YGe (space group No. 216) by vdW-DF3-opt1 -> formation energy from the elements 0.1 eV per atom
Co2NiSi2 (space group No. 160) by RPA@r²SCAN (remark: doubtful: it includes the strain energy of another functional's geometry) -> formation energy from the elements -0.3 eV per atom
HgZn3Se4 (space group No. 121) by PET-MAD-S 1.6 (machine-learned potential) -> formation energy from the elements -0.7 eV per atom
LaAuSeSO8 (space group No. 156) by SCAN (remark: doubtful: it includes the strain energy of another functional's geometry) -> formation energy from the elements -1.5 eV per atom
Zr4Li (space group C2/m) by SOGGA -> formation energy from the elements 0.1 eV per atom
FeCo2Pt4Ni (space group No. 10) by DFT-PBEsol -> formation energy from the elements -0.1 eV per atom
Cd3Zn3S4Se2 (space group C2/m) by DFT (r2SCAN) -> formation energy from the elements -0.6 eV per atom
SnCd3SeTe3 (space group No. 160) by LAK (remark: doubtful: it includes the strain energy of another functional's geometry) -> formation energy from the elements -0.5 eV per atom
IrFe8 (space group I4/mmm) by SevenNet-0 (machine-learned potential) -> formation energy from the elements 0.0 eV per atom
Sr4In2P (space group No. 141) by DFT (r2SCAN) -> formation energy from the elements -0.6 eV per atom
Zr3Ni4Zn2 (space group No. 12) by MACE-MPA-0 (machine-learned potential) -> formation energy from the elements -0.4 eV per atom
MoFe2Pt (space group No. 119) by RPA@PBEsol (remark: doubtful: it includes the strain energy of another functional's geometry) -> formation energy from the elements -0.1 eV per atom
La2NiIn4Ge2 (space group No. 139) by vdW-DF2 -> formation energy from the elements -0.4 eV per atom
Ta2IrO6 (space group No. 164) by DFT (r2SCAN) -> formation energy from the elements -2.0 eV per atom
SrCaO2 (space group P-3m1), P-3m1 order with 12% unlike pairs by DFT (r2SCAN) -> formation energy from the elements -3.0 eV per atom
Rb3KCu2As2 (space group No. 6) by BEEF-vdW -> formation energy from the elements -0.4 eV per atom